CaGa2As2 (space group P63/mmc) by r2SCAN meta-GGA => electron mass (in the ab plane) 0.27 m_e, electron mass (along c) 0.21 m_e
KRaBiTeO6 (space group P4/nmm, no. 129) by r2SCAN meta-GGA => electron mass (in the ab plane) 0.34 m_e, electron mass (along c) 0.33 m_e
Ba4CoNbO8 (space group Cmmm, no. 65) by r²SCAN+U => electron mass (along b) 12 m_e, electron mass (along a) 32 m_e
Na3Ca3ReO8 (space group R-3m, no. 166) by r2SCAN meta-GGA => electron mass (in the ab plane) 3.3 m_e, electron mass (along c) 7.7 m_e